SrNi4Cu8 (I4/mmm), Co substituting for Cu (9-fold site), 12.5% Co
functional: PBEsol+DMFT
largest lasting moment of a d shell in the paramagnet: 1.375 μB
largest instantaneous moment of a d shell: 1.733 μB

hexagonal-diamond germanium (P63/mmc), substitutional lithium, 2.08% Li-doped
functional: r2SCAN+D3(BJ)-ATM
theoretical gap between filled and empty levels: 0.000 eV